r²SCAN+rVV10 gives the reaction BH3(g) → BH2* + H* (dissociative adsorption) at the two atoms of one dimer (bare Si and bare Si) on clean Si(001)-2×1, calculated in a cell of four dimers (1.18 nm² cell) a change in activation energy on including ZPE, with the adsorbed state as the initial state of -0.05 eV, a ZPE correction to the transition state energy, referenced to the separated reactants of 0.06 eV, a zero-point vibrational energy (ZPVE) correction to the adsorption energy of the reactant before it reacts of 0.10 eV and a ZPE correction to the reaction energy, separated reactants → product of 0.07 eV.
HSE06 on r²SCAN geometries predicts that a Zn atom (bonded to 4 O at 1.90 to 2.01 Å) in amorphous indium-zinc oxide (1:5 In:Zn) (no defects, quench #2) (remark: such values missed their lab check; a learned potential made the glass) has a ⁶⁷Zn quadrupole coupling constant (C_Q) of -23.4 MHz.
RPBE//rev-vdW-DF2 predicts that dissociation of adsorbed SiI3CH2CHCH2 into adsorbed SiI2CH2CHCH2 and an adsorbed I atom on Si-terminated MnP-type RhSi(011) (axes b < a < c) has an ETS − EIS, with the adsorbed reactant as initial state of 1.20 eV and an ETS − E(gas-phase reactant) of 1.19 eV.
LAK on r²SCAN geometries predicts that a Ga atom (neighbours O at 1.84, 1.86 and 1.92 Å; nearest metal In at 2.90 Å; 1.9 Å from the defect) with the most spin in its sphere at an O vacancy holding one H (charge 0; as H on metal; the missing O was bonded to 1 In and 2 Ga; nearest metals In at 1.8 Å, Ga at 1.9 Å, Ga at 2.4 Å, Zn at 2.8 Å and In at 3.0 Å) in amorphous mixed oxide of indium, gallium and zinc in the atomic proportions 2:3:1 (remark: a learned potential made the glass; this form is never the stable one in HSE06) has a spin-up minus spin-down s-electron count in the atomic PAW sphere of 0.089 electrons, a p-projected spin density integrated over the atomic PAW sphere of 0.090 electrons and a d spin density integrated over the atom's PAW sphere of 0.006 electrons.
r2SCAN predicts that an O atom (bonded to 4 Ga at 1.93 to 2.33 Å) in amorphous mixed oxide of indium, gallium and zinc in the atomic proportions 1:2:1 (no defects, quench #1) (remark: such values missed their lab check; a learned potential made the glass) has a ¹⁷O C_Q of 3.13 MHz and an electric field gradient asymmetry parameter of 0.65.
LDA on r²SCAN+rVV10 geometries gives a (100)-oriented tetragonal ZrO2 film (P42/nmc) sandwiched between short-circuited silicon-terminated CoSi2(001) electrodes (8 cation planes thick, clamped to the polar phase's lattice, pseudocubic indices, fourfold axis in the plane along the polar phase's long axis, fluorite-type CoSi2 strained to fit the film, abrupt single-domain model) (remark: not checked against measurements; the film's middle turned polar) a magnitude of the out-of-plane electric field in the film of 0.1 MV/cm.
r²SCAN with semicore states predicts that a Zn atom (bonded to 4 O at 1.91 to 1.99 Å) in amorphous mixed oxide of indium, gallium and zinc in the atomic proportions 1:1:2 (no defects, quench #1) (remark: such values missed their lab check; a learned potential made the glass) has a ⁶⁷Zn quadrupole coupling constant (C_Q) of 24.1 MHz.
a collision-limit estimate on CCSD(T)//PBE0-D3(BJ) gives the gas-phase reaction BiCl2(NEt2) → BiCl2 + NEt2 (remark: not checked against measurements) a common logarithm of an upper bound on the high-pressure-limit rate constant in s⁻¹ at 200 °C of -2.0, a common logarithm of an upper bound on the high-pressure-limit rate constant in s⁻¹ at 300 °C of 1.8 and a common logarithm of an upper bound on the high-pressure-limit rate constant in s⁻¹ at 400 °C of 4.4.
rev-vdW-DF2 gives BH2 adsorbed on Rh(111) with an Cl precoverage of 4.0 nm⁻² (slab cell with a surface area of 1.01 nm²) a net Bader charge of the adsorbate of 0.14 e, a work-function difference between the surface with and without the adsorbate of 0.05 eV and an ω_max of the adsorbate (harmonic) of 2509 cm^-1.
CCSD(T)//ωB97X-D3(BJ) gives dissociative electron attachment to gas-phase Si2H5Cl yielding SiH2ClSiH2⁻ + H (parent molecule: chlorodisilane) (remark: not checked against measurements) a 0 K thermochemical limit for the reaction of 1.57 eV.
PBEsol predicts that randomly distributed Li_Al substitutional defects in cubic Al3Li (Pm-3m) (defect-to-lattice-site ratio 5.8:100, corresponding to 8% of the aluminum positions) has a ρ of 2.15 g cm⁻³ and a volumetric strain with respect to the ideal crystal with an equal number of sites (error bar of at least 0.5 percentage points) of 0.4 %.
transition-state theory on optB88-vdW//r²SCAN+rVV10 gives MoO2Cl2 adsorbed on a full inhibitor layer of benzotriazole (bound by benzotriazole → C6H5N3*; 2.0 per nm²), less one molecule per cell, on bare Mo(110) (1.54 nm² cell) (remark: not checked against measurements; with estimated vibrations) an Arrhenius parameter Ea of molecular desorption at 400 °C of 4.35 eV, a 250 °C rate constant for desorption as the intact molecule, as log10(k/s⁻¹) of -23.8, a 400 °C rate constant for desorption as the intact molecule, as log10(k/s⁻¹) of -14.4 and a 550 °C rate constant for desorption as the intact molecule, as log10(k/s⁻¹) of -8.5.
PBEsol gives tetragonal (P42/nmc) Hf0.5Zr0.5O2 (clamped to the polar phase's (101) plane at 0% biaxial strain, in its own lowest orientation, one quasi-random Hf16Zr16O64 cell) (remark: not checked against measurements) an average high-frequency dielectric constant ε∞ of 5.38.
PBE0-D3(BJ)/SMD//B3LYP-D4 predicts that the aqueous cleavage of the Si-O bond of Si(OSi(OH)3)2(OH)-OSi(OH)3 (a cluster model of SiO2) by acid hydrolysis with H3O⁺ (adduct-free direct alternative to the lowest reaction path identified, at 1 M etchant with 3 more explicit waters) (remark: this method missed its lab check; probably too high, as the hydronium must stay beside the bond) has an overall free-energy barrier ΔG‡ (25 °C, largest climb from the reactants or any earlier minimum) of 101.2 kJ mol⁻¹.
rev-vdW-DF2//r²SCAN+rVV10 predicts that the reaction HfCl4 → HfCl3* + Cl* at a full inhibitor layer of pyridine (bound by pyridine → C5H4N* + ½ H2; 4.5 per nm²), less one molecule per cell, on pristine TiN(100) (in-plane cell area 1.78 nm²) (remark: not checked against measurements; other bonds change too) has a final-state energy with products adsorbed, relative to reactants at infinite separation of -0.55 eV.
r2SCAN gives cubic Ni2VAl (Fm-3m) (remark: not checked against measurements; the lattice has imaginary phonons at 295 K in one or more functionals) a closed electron pockets, proportion of FS area of 40 % and a fraction of the total Fermi surface area in closed hole pockets of 60 %.
r²SCAN+rVV10 predicts that the reaction HfCl4 → HfCl3* + Cl* at a full inhibitor layer of diethyl sulfide (bound by Et2S → C2H5S* + C2H5*; 2.7 per nm²) on bare W(110) (1.48 nm² cell) has a d(Hf–Cl) of the reacting pair at the TS of 3.33 angstrom and a d(Cl–W) of the reacting pair at the TS of 2.60 angstrom.
TASK on r²SCAN geometries predicts that the monoclinic β polymorph of Ga2O3 (C2/m) with Ga-site Ti doping (site fraction 8.33%, dopant density 3.2×10²¹/cm³) (periodically repeated neutral dopants, site with 6 O neighbors, r2SCAN lattice constants of the pristine host, no SOC) (remark: not checked against measurements) has an energy shift of the top of the valence band on doping, with the cores of the host atoms lined up of -0.043 eV, a Bloch spectral weight of the VB edge of 98 %, a Ti character of the VBM of 0.2 %, a minority-minus-majority spin splitting of the valence band maximum (VBM) of -0.012 eV, a CBM shift upon doping, with host-core alignment of 0.259 eV and a Bloch character retained by the conduction band edge of 90 %.
rev-vdW-DF2//r²SCAN+rVV10 predicts that the reaction AlCl3(NH3)2* + 3 H* (on O) → Al vacancy holding 3 H + AlCl3(NH3)2(g) at a top Al atom (originally bonded to 3 O) on adsorbate-free amorphous Al2O3 (1.11 nm² slab cell) (remark: not checked against measurements; one patch of a glass that a learned potential made) has a desorption energy (E_des) of the etch product of 2.35 eV.
vdW-DF2 gives CH2 on 1 ML fcc-site H preadsorbed on Ru(0001) (associative (non-dissociative) adsorption at 0.99 nm⁻²) (remark: a bond of the surface opens) a d_min(C_ads-H_surf) of 1.09 angstrom.
r²SCAN+rVV10 gives the etch step (*O)2SiF2 + HCl(g) + H2O(g) → (*O)SiClF2 + *OH + H2O(g) (HCl breaking the Si-O back bond, with H2O as the proton's relay; once the site has reacted with 1 HF) on amorphous SiO2 with 4.1 OH per nm² (at a site where one Si atom starts bonded to F at 1.57, F at 1.58, O at 1.59, O at 1.61 Å, 1.45 nm² cell) (remark: one patch of a glass that a learned potential made; one site of one small amorphous model; the surface is metastable, as it has a lower form) a ν_imag of the transition state (lower bound) of 44 cm^-1.
RPBE gives F_{i} migration in rock-salt zirconium(III) nitride (path: the lowest for long-range travel) (remark: not checked against measurements) a minimum eigenvalue of ΔPij = Pij(saddle) − ⟨Pij(ground state)⟩, averaged over orientations, P being the elastic dipole tensor (positive for expansion) of -13.9 eV, an intermediate principal value of the saddle-point elastic dipole tensor relative to the orientation-averaged ground state (positive = expansive) of 13.3 eV and a highest principal value of the activation elastic dipole tensor (saddle point minus orientation-averaged ground state, positive for expansion) of 19.1 eV.
r²SCAN+rVV10 gives an adatom of Ti on free-standing monolayer WS2 (2H) under 4% biaxial tension (remark: not checked against measurements) a neutral defect formation energy (hcp titanium reference) of 1.98 eV.
scalar-relativistic PBE0 predicts that an isolated pair of neutral Cl and Xe atoms (lowest electronic state found, classical scattering by the repulsive part of the potential, by centre-of-mass energy) (remark: not checked against measurements) has a transport cross-section σtr at E = 100 eV of 4.89 Å², a transport cross-section σtr at E = 300 eV of 2.88 Å², a transport cross-section σtr at E = 1000 eV of 1.41 Å² and a transport cross-section σtr at E = 3000 eV of 0.677 Å².